C16H11ClO2 (space group P-1) by r2SCAN+rVV10 → electron effective mass m* 4.50 m0
AcClGeMg (space group R-3m) by r2SCAN+rVV10 → electron effective mass m* 0.70 m0
Ca2CrO8Ta2 (space group P-1) by r2SCAN+U → electron effective mass m* 12.00 m0
Cs5AgO2Te (space group P4/mmm) by r2SCAN+rVV10 → electron effective mass m* 1.10 m0
GaP (space group P42/mnm) by DFT (r2SCAN) → electron effective mass m* 0.28 m0; vs experiment: GaP (F-43m): electron mass = 0.25 m_e (n-type, cyclotron mass, B along [100], pulsed-field cyclotron resonance)
CoCrKSe3 (space group P21/m) by DFT (r2SCAN) → electron effective mass m* 3.40 m0
At4Na2Pb (space group Cmmm) by r2SCAN+rVV10 → electron effective mass m* 0.35 m0
BEuNaO3 (space group C2/m) by DFT (r2SCAN) → electron effective mass m* 0.61 m0